DFT results

Crystal & Space group & Functional & ΔH_f [eV/atom] & measured \\
\hline
TiNbO4 & P21212 & DFT (r2SCAN) & -3.02 & - \\
La6MgIn & P-6m2 & DFT (r2SCAN) & -0.21 & - \\
Ti3VSi4 & Pm & DFT (r2SCAN) & -0.69 & - \\
cubic Na2WO4 & - & r2SCAN+rVV10 & -2.36 & formation enthalpy -1547 kJ/mol, or -2.291 eV/atom \\
Ti2BO & Cmcm & DFT (r2SCAN) & -1.83 & - \\
LiSb2S4 & Fd-3m & r2SCAN+rVV10 & -0.48 & - \\
W2ReC3 & P63/mmc & DFT (r2SCAN) & -0.03 & - \\
BiScAlTe3 & P-3m1 & r2SCAN+D4 & -0.78 & - \\
YAsO3 & P21/c & r2SCAN+rVV10 & -2.65 & - \\
KAlSn5 & P1 & r2SCAN+rVV10 & -0.12 & - \\
Mo3As2Te2 & R3m & r2SCAN+rVV10 & -0.28 & - \\
Nd4Cd15S21 & P31m & DFT (r2SCAN) & -1.18 & - \\
α-CoV2O6 & C2/m & r2SCAN+U & -2.12 & - \\
CuPd3O4 & Cmmm & r2SCAN+rVV10 & -0.68 & - \\
MnCd2In4Pb2 & Cmmm & DFT (r2SCAN) & 0.06 & - \\
Ba(O2)3 & C2/c & DFT (r2SCAN) & -0.83 & - \\
IrGe2 & Fm-3m & rev-vdW-DF2 & -0.20 & - \\
Mg2HgCdZn2As4 & I41cd & DFT (r2SCAN) & -0.33 & - \\
Cs2TlSb3As4 & P212121 & r2SCAN+rVV10 & -0.30 & - \\
Li5Sc4TiRh4TlSn5 & I-4 & DFT (r2SCAN) & -0.69 & - \\
stibioclaudetite (SbAsO3) & - & r2SCAN+rVV10 & -1.39 & - \\
Ag2WMoO6 & Fm-3m & DFT (r2SCAN) & -1.57 & - \\
Cd4Si2O7F2 & P21/c & DFT (r2SCAN) & -2.25 & - \\
Ni2Pd3 & P-1 & DFT (r2SCAN) & 0.03 & - \\